First-principles data

| compound | symmetry | method | phonon-corrected volume V at 300 K from the r2SCAN meta-GGA [Å³ per atom] |
|---|---|---|---|
| CaSnN2 | R-3m | r2SCAN, at 300 K with vibrations | 13.22 |
| NiTiTe2 | P-3m1 | r2SCAN, at 300 K with vibrations | 21.04 |
| CaB2C14 | Cmm2 | r2SCAN, at 300 K with vibrations | 11.40 |
| Ir7Al | Fm-3m | r2SCAN, at 300 K with vibrations | 14.21 |
| Os11IrSi12 | P1 | r2SCAN, at 300 K with vibrations | 13.55 |
| Ga3Al3O8 | Cm | r2SCAN, at 300 K with vibrations | 11.04 |
| EuZnIn | Pnma | r2SCAN, at 300 K with vibrations | 25.34 |
| Zn4Ta2O9 | P-3c1 | r2SCAN, at 300 K with vibrations | 11.06 |